With the Bethe-Salpeter equation (on r2SCAN's bands), we obtain for Ga24TiSi5O48 in P2/m, #10 a binding energy of the lowest singlet exciton by the Bethe-Salpeter equation of 1.522 eV and a height of the lowest singlet exciton above the lowest triplet of 67.1 meV.

Calculations on SrPbO2 in P21/m, #11 with the Bethe-Salpeter equation (on r2SCAN's bands) yield a binding energy of the lowest singlet exciton by the Bethe-Salpeter equation of 0.435 eV, a height of the first bright exciton above the lowest singlet of 0.000 meV, a separation of the lowest singlet from the first that isn't dark of 0.000 meV, a total oscillator strength of the first bright exciton of 0.80 per nm³, a best-polarised oscillator strength of the first bright exciton of 2.4 per nm³ and a height of the lowest singlet exciton above the lowest triplet of 307.7 meV.

With the Bethe-Salpeter equation (on r2SCAN's bands), we obtain for InNbO4 in P2/c (gap: HSE06) a binding energy of the lowest singlet exciton by the Bethe-Salpeter equation of 0.752 eV, a height of the first bright exciton above the lowest singlet of 104 meV, a separation of the lowest singlet from the first that isn't dark of 104 meV, a total oscillator strength of the first bright exciton of 0.82 per nm³, a best-polarised oscillator strength of the first bright exciton of 2.5 per nm³ and a height of the lowest singlet exciton above the lowest triplet of 110.2 meV.

With the Bethe-Salpeter equation (on r2SCAN's bands), we obtain for Zn(NH3)CO3 in Pna21, #33 (gap: HSE06) a binding energy of the lowest singlet exciton by the Bethe-Salpeter equation of 1.418 eV, a height of the first bright exciton above the lowest singlet of 1198 meV, a separation of the lowest singlet from the first that isn't dark of 780 meV and a height of the lowest singlet exciton above the lowest triplet of 275.8 meV.

With the Bethe-Salpeter equation (on r2SCAN's bands), we obtain for Pb3(BO3)2 in C2/m, #12 a binding energy of the lowest singlet exciton by the Bethe-Salpeter equation of 0.386 eV, a height of the first bright exciton above the lowest singlet of 0.000 meV, a separation of the lowest singlet from the first that isn't dark of 0.000 meV, a total oscillator strength of the first bright exciton of 1.00 per nm³ and a best-polarised oscillator strength of the first bright exciton of 3.0 per nm³.

Calculations on Na3ScBr6 in P-31c, #163 (gap: HSE06) with the Bethe-Salpeter equation (on r2SCAN's bands) yield a binding energy of the lowest singlet exciton by the Bethe-Salpeter equation of 1.768 eV, a height of the first bright exciton above the lowest singlet of 281 meV, a separation of the lowest singlet from the first that isn't dark of 0.000 meV, a total oscillator strength of the first bright exciton of 0.23 per nm³, a best-polarised oscillator strength of the first bright exciton of 0.3 per nm³ and a height of the lowest singlet exciton above the lowest triplet of 102.2 meV.

With the Bethe-Salpeter equation (on r2SCAN's bands), we obtain for Zn32Ta15VO72 in P3, #143 (gap: HSE06) a binding energy of the lowest singlet exciton by the Bethe-Salpeter equation of 1.073 eV and a height of the lowest singlet exciton above the lowest triplet of 256.9 meV.

With the Bethe-Salpeter equation (on r2SCAN's bands), we obtain for GaAl3N4 in Pm, #6 a binding energy of the lowest singlet exciton by the Bethe-Salpeter equation of 0.177 eV, a height of the first bright exciton above the lowest singlet of 0.000 meV, a separation of the lowest singlet from the first that isn't dark of 0.000 meV, a total oscillator strength of the first bright exciton of 0.47 per nm³ and a best-polarised oscillator strength of the first bright exciton of 1.4 per nm³.

Calculations on Sb8O(NO3)(PO4)7 in Cm, #8 with the Bethe-Salpeter equation (on r2SCAN's bands) yield a binding energy of the lowest singlet exciton by the Bethe-Salpeter equation of 1.609 eV and a height of the lowest singlet exciton above the lowest triplet of 398.9 meV.

With the Bethe-Salpeter equation (on r2SCAN's bands), we obtain for ZrSiO4 in I41/amd a binding energy of the lowest singlet exciton by the Bethe-Salpeter equation of 1.082 eV, a separation of the lowest singlet from the first that isn't dark of 0.000 meV and a height of the lowest singlet exciton above the lowest triplet of 105.5 meV.

With the Bethe-Salpeter equation (on r2SCAN's bands), we obtain for Hf3GeO8 in I-42m, #121 (gap: G0W0) a binding energy of the lowest singlet exciton by the Bethe-Salpeter equation of 0.756 eV, a height of the first bright exciton above the lowest singlet of 163 meV, a separation of the lowest singlet from the first that isn't dark of 0.000 meV, a total oscillator strength of the first bright exciton of 1.67 per nm³, a best-polarised oscillator strength of the first bright exciton of 5.0 per nm³ and a height of the lowest singlet exciton above the lowest triplet of 53.5 meV.

Calculations on Ba3V2O8 in R-3m (gap: HSE06) with the Bethe-Salpeter equation (on r2SCAN's bands) yield a binding energy of the lowest singlet exciton by the Bethe-Salpeter equation of 2.170 eV, a separation of the lowest singlet from the first that isn't dark of 91 meV and a height of the lowest singlet exciton above the lowest triplet of 346.3 meV.

Calculations on BiNbO4 in Pnna with the Bethe-Salpeter equation (on r2SCAN's bands) yield a binding energy of the lowest singlet exciton by the Bethe-Salpeter equation of 0.558 eV, a height of the first bright exciton above the lowest singlet of 109 meV and a separation of the lowest singlet from the first that isn't dark of 0.000 meV.

Calculations on SrV2O6 in Pnma, #62 (gap: HSE06) with the Bethe-Salpeter equation (on r2SCAN's bands) yield a binding energy of the lowest singlet exciton by the Bethe-Salpeter equation of 1.613 eV, a height of the first bright exciton above the lowest singlet of 616 meV, a separation of the lowest singlet from the first that isn't dark of 112 meV, a total oscillator strength of the first bright exciton of 0.46 per nm³, a best-polarised oscillator strength of the first bright exciton of 1.4 per nm³ and a height of the lowest singlet exciton above the lowest triplet of 167.6 meV.

With the Bethe-Salpeter equation (on r2SCAN's bands), we obtain for Ag2MgGaF7 in Imma (gap: HSE06) a binding energy of the lowest singlet exciton by the Bethe-Salpeter equation of 1.734 eV, a separation of the lowest singlet from the first that isn't dark of 1247 meV and a height of the lowest singlet exciton above the lowest triplet of 385.6 meV.

With the Bethe-Salpeter equation (on r2SCAN's bands), we obtain for CsBi2Br7 in P-1, #2 (gap: HSE06) a binding energy of the lowest singlet exciton by the Bethe-Salpeter equation of 0.668 eV, a height of the first bright exciton above the lowest singlet of 50 meV, a separation of the lowest singlet from the first that isn't dark of 50 meV, a total oscillator strength of the first bright exciton of 0.87 per nm³, a best-polarised oscillator strength of the first bright exciton of 2.6 per nm³ and a height of the lowest singlet exciton above the lowest triplet of 266.0 meV.